α-LiBi by AM05 → D(E) averaged from about 0.4 eV below to about 0.4 eV above E_F 0.334 states/eV per atom
Pd3CuGa2 (Ibam) by HSE06 hybrid DFT → D(E) averaged from about 0.4 eV below to about 0.4 eV above E_F 0.213 states/eV per atom
Nb2V3Rh (P63/mmc), point defect Ta_Nb, 1 in 12 by r2SCAN meta-GGA → D(E) averaged from about 0.4 eV below to about 0.4 eV above E_F 0.981 states/eV per atom
In3AsS2 (Immm), neutral point defect H_i, 30-atom cell by DFT (PBEsol) → D(E) averaged from about 0.4 eV below to about 0.4 eV above E_F 0.262 states/eV per atom